* 4H-silicon carbide, defect pair of O substituting for C and Ge substituting for Si (O_C–Ge_Si), 4H polytype, charge +1, spin 1/2, on the hexagonal site of C and the quasi-cubic site of Si, about Cs symmetry, nucleus: Ge with 3 C at 1.93 Å, part of the defect and with the most spin: HSE06 CQ(⁷³Ge) -32.7 MHz, η_EFG 0.03, atomic spin population (Voronoi partitioning) 0.431 electrons, net s-electron spin within the atom's projector augmented-wave sphere 0.062 electrons, spin-up minus spin-down p occupation in the atom's PAW sphere 0.251 electrons, integrated d spin density inside the atomic PAW sphere -0.002 electrons
* tetragonal germania, Pd substituting for Ge (Pd_Ge), charge -1, spin 1/2, about C2h symmetry, nucleus: Ge with 6 O at 1.80 to 1.92 Å, 3.47 Å from the atom with the most spin, mean of 4 alike: r2SCAN on HSE06 geometries CQ(⁷³Ge) 34.4 MHz, atomic spin population (Voronoi partitioning) 0.004 electrons
* monoclinic ZrO2 (P21/c), Ge on Zr's site next to Si on Zr's site, charge +1, spin 1/2, about C1 symmetry, nucleus: Ge with 5 O at 1.80 to 1.93 Å, part of the defect, 4.77 Å from the atom with the most spin: PBEsol on HSE06 geometries CQ(⁷³Ge) -21.1 MHz, atomic spin population (Voronoi partitioning) 0.000 electrons
* α-aluminum oxide, defect pair of Ge substituting for Al and C substituting for Al (Ge_Al–C_Al), charge +1, spin 1/2, about C3 symmetry, nucleus: Ge with 6 O at 1.85 to 1.93 Å, part of the defect, 3.6 Å from the atom with the most spin: PBEsol on HSE06 geometries CQ(⁷³Ge) -5.66 MHz, atomic spin population (Voronoi partitioning) 0.000 electrons